BrCaI (space group P2<sub>1</sub>/c), temperature: 300 by Boltzmann equation in PET-MAD, on a structure that the potential relaxed and DFT didn't → mean LTC at room temperature (phonon Boltzmann equation, machine-learned force field) 0.91 W/(m K), κ<sub>L</sub> along the highest-κ<sub>L</sub> direction (BTE, MLIP, 300 K) 1.00 W/(m K), lowest directional lattice thermal conductivity at room temperature from the Boltzmann transport equation with a machine-learning interatomic potential 0.79 W/(m K), ratio of largest to smallest principal lattice thermal conductivity at room temperature from the phonon Boltzmann equation with a machine-learnt potential 1.27, MLIP-BTE average κ<sub>lat</sub> at room temperature with no isotope scattering 0.91 W/(m K), mean frequency-normalised phonon linewidth at room temperature from MLIP-based Boltzmann transport 5.2 %